Relaxed structures from a DFT study of the aqueous cleavage of the Sn-O bond of Sn(OH)3-OIn(OH)2(H2O) (a cluster model of an oxide of In, Ga, Zn or Sn, such as IGZO or ITO) by water; 3 further explicit waters, hydrolysis

They can include metastable forms and fragments. Learned potentials proposed many of the starting structures.

The products' complex (15 H, 1 In, 11 O and 1 Sn atoms, singlet), relaxed in B3LYP-D4 in a continuum of water:
28
pbc="F F F"
O 1.067 1.265 1.67
In -0.51 0.084 2.352
O -0.353 -1.682 1.254
O -1.779 0.339 3.939
O -1.882 1.113 0.862
Sn 0.51 0.236 -2.294
O 1.779 0.185 -0.498
O 1.649 -1.312 -2.97
O 1.743 1.639 -3.112
O 1.011 -0.68 3.95
O -0.683 -1.295 -1.21
O -0.954 0.189 -3.721
O -0.511 1.674 -1.24
H 0.759 2.164 1.48
H -0.961 -2.362 1.581
H 1.474 0.655 0.385
H -2.615 0.71 3.616
H 2.075 -0.709 -0.259
H 1.185 -2.153 -2.838
H 2.353 1.226 -3.742
H 0.699 -1.449 4.455
H 1.861 -0.954 3.566
H -1.635 -1.171 -1.353
H -0.69 -0.384 -4.458
H -2.645 0.569 0.611
H -1.375 1.315 -0.002
H -1.018 2.239 -1.844
H -0.552 -1.449 -0.182
